First-principles data

Formula  Method  Log10 of the islands per cm²  Seed left bare at 1 ML [%]
Cu/Pd(100) grown at −2% strain, 405 K and 0.02 ML s⁻¹  PBE barriers and bonds in kinetic Monte Carlo  12.11  0.360
Ag/Ag(100) (T = 207 K, F = 0.001 ML/s)  PBE barriers and bonds in kinetic Monte Carlo  12.76  9.68